Simulation summary

Q: What does GGA-PBE give for cubic HgCd$_{3}$Te$_{4}$ in P$\bar{4}$3m?
A: The volume is 36 Å^3/atom.